Computed values

the rhombohedral strontium hexafluorogermanate(11-20) surface (R-3m, No. 166) (10.7 Å thick layer) was studied in r2SCAN, where its surface energy equals 0.28 J/m^2.